Th2Se3 (thorium sesquiselenide) (space group R-3m) by r²SCAN+rVV10 -> plasma frequency along the a axis 3.32 eV, plasma frequency along the b axis 3.32 eV, ωp (E ∥ c) 0.54 eV, ωp (maximum over directions) 3.32 eV
TiP-type HfAs by r²SCAN+rVV10 -> plasma frequency along the a axis 3.36 eV, plasma frequency along the b axis 3.36 eV, ωp (E ∥ c) 2.36 eV, ωp (maximum over directions) 3.36 eV
Ca4Cu3Ga (space group Pmm2) by r²SCAN+rVV10 -> plasma frequency along the a axis 3.79 eV, plasma frequency along the b axis 4.54 eV, ωp (E ∥ c) 2.92 eV, ωp (maximum over directions) 4.54 eV
In3Se2S2 (space group R-3m) by r²SCAN+rVV10 -> plasma frequency along the a axis 4.08 eV, plasma frequency along the b axis 4.08 eV, ωp (E ∥ c) 1.13 eV, ωp (maximum over directions) 4.08 eV